Calculated properties

When the amorphous ZrO2/NiZr interface is calculated with DFT-r2SCAN (remark: a learned potential made the glass), the electrode work function (WF) after interface cleavage is 3.490 eV and the rigid work of separation is 3.519 J m⁻². When the Hf3Si2/Si (100) interface, with Ga segregated at the interface is calculated with r2SCAN with HSE06 band edges (remark: this method failed its lab check), the n-type Schottky barrier height is 0.29 eV and the p-type Schottky barrier height is 0.83 eV. When PdS2 on InSe is calculated with HSE06 with r2SCAN's spin-orbit shift, the calculated bandgap of the bottom layer is 2.388 eV and the calculated bandgap of the top layer is 2.214 eV. We ran r2SCAN+rVV10 with HSE06 band edges on tetragonal Zr3GeO8 (001) with a cubic Sc4C3 (100) overlayer and found that its valence band discontinuity ΔE_v (positive if higher in the film) is 4.00 eV and its conduction band discontinuity ΔE_c (positive if higher in the film) is -0.74 eV. We ran r2SCAN+rVV10 on cubic Rh (100) on tetragonal TlAlF4 (001) and found that its shortest distance across the interface is 2.85 angstrom and its potential step due to the interface dipole is 1.08 eV. We ran r2SCAN+rVV10 on orthorhombic MgSiN2 (010) on tetragonal BaWO4 (101) and found that its work of separation (WoS) is 0.90 J m⁻², its shortest distance across the interface is 1.74 angstrom and its potential step due to the interface dipole is 2.24 eV. We ran r2SCAN+rVV10 on cubic MgTe2 (100) on cubic SrS (100) and found that its work of separation (WoS) is 0.33 J m⁻², its shortest distance across the interface is 3.01 angstrom and its potential step due to the interface dipole is 0.82 eV. When a HgxCd1−xTe (x = 0.0625)/CdxMg1−xTe (x = 0.5) heterostructure on a (001) CdTe substrate is calculated with HSE06 + spin-orbit coupling, the conduction band discontinuity ΔE_c (positive if higher in the second layer) is 0.566 eV, the valence band discontinuity ΔE_v (positive if higher in the first layer) is 0.349 eV, the calculated bandgap of the first layer is 1.134 eV and the calculated bandgap of the second layer is 2.049 eV. We ran r2SCAN+rVV10 on Pm-3m RuAl(100) on R-3 Y6WO12(11-20) (remark: this method failed a lab check: work of separation) and found that its work of separation (WoS) is 1.65 J m⁻². We ran r2SCAN+rVV10 on orthorhombic Sr3As4 (010) on cubic CsPbCl3 (110) and found that its work of separation (WoS) is 0.84 J m⁻², its shortest distance across the interface is 2.78 angstrom and its potential step due to the interface dipole is -1.08 eV. We ran r2SCAN+rVV10 on rhombohedral RbLuO2 (10-14) on monoclinic MgGeO3 (11-1) and found that its work of separation (WoS) is 1.78 J m⁻², its shortest distance across the interface is 1.79 angstrom and its potential step due to the interface dipole is -3.31 eV. We ran r2SCAN+rVV10 on rhombohedral CuRhO2 (01-12) on cubic GeTe (100) and found that its work of separation (WoS) is 1.44 J m⁻², its shortest distance across the interface is 1.97 angstrom and its potential step due to the interface dipole is 0.54 eV. When W in place of Ni at the interface of NiSi(010) on Si(001) (1.69×10¹⁴ per cm²) is calculated with DFT-HSE06 (remark: an idealized interface; the same calculation in r2SCAN failed its lab check), the solute energy relative to the main interface site (substituted for Ni, second atomic layer on the NiSi side) is 0.00 eV and the relative energy (Ni site in bulk-like NiSi vs. main interface site) is 0.66 eV. We ran HSE06 + spin-orbit coupling on an InxGa1−xAs (x = 0.625)/In0.625Al0.125Ga0.25As heterostructure on a (001) InAs0.5P0.5 substrate and found that its conduction band discontinuity ΔE_c (positive if higher in the second layer) is 0.133 eV, its valence band discontinuity ΔE_v (positive if higher in the first layer) is 0.064 eV, its calculated bandgap of the first layer is 0.412 eV and its calculated bandgap of the second layer is 0.609 eV. We ran r2SCAN+rVV10 on tetragonal Nb3B2 (100) on tetragonal BaAu2O4 (101) (remark: this method failed a lab check: work of separation) and found that its work of separation (WoS) is 5.22 J m⁻². When tetragonal CuAlS2 (110) on cubic CuCl (110) is calculated with r2SCAN+rVV10, the interfacial separation energy per unit area is 0.93 J m⁻², the minimum film–substrate interatomic distance is 2.17 angstrom and the interface dipole barrier is 0.44 eV. We ran dielectric-dependent PBE0 on amorphous HfxSi1−xO2 (x = 0.9) on an InP substrate (remark: a learned potential made the glass; this method failed its lab check) and found that its calculated band gap of the dielectric is 6.478 eV. We ran r2SCAN+rVV10 on Cmcm TiSi2(021) on Pnma Ru2Si(010) and found that its work of separation (WoS) is 3.86 J m⁻², its shortest distance across the interface is 2.24 angstrom and its contact potential difference (CPD) is -0.07 eV. We ran dielectric-dependent PBE0 on amorphous Si0.7Ho0.3O1.85 on a GaN substrate (remark: a learned potential made the glass; 4f levels left out) and found that its calculated band gap of the dielectric is 8.028 eV. When the PtSn2/GaN (000-1) interface is calculated with r2SCAN with HSE06 band edges (remark: this method failed its lab check), the n-type Schottky barrier height is 1.55 eV and the p-type Schottky barrier height is 1.60 eV. We ran r2SCAN+rVV10 on hexagonal Dy (10-10) on tetragonal LaCuOS (001) and found that its shortest distance across the interface is 2.59 angstrom and its potential step due to the interface dipole is -0.49 eV. When YNi on GaAs(001) is calculated with DFT-r2SCAN, the specific interfacial energy is -1.31 J m⁻². When the Sc5Si3/Si (110) interface, with P segregated at the interface is calculated with r2SCAN with HSE06 band edges (remark: this method failed its lab check), the n-type Schottky barrier height is 0.29 eV and the p-type Schottky barrier height is 0.83 eV. We ran r2SCAN+rVV10 with HSE06 band edges on monoclinic AlNbO4 (110) with a tetragonal PtS (112) overlayer and found that its valence band discontinuity ΔE_v (positive if higher in the film) is 3.05 eV and its conduction band discontinuity ΔE_c (positive if higher in the film) is -0.50 eV.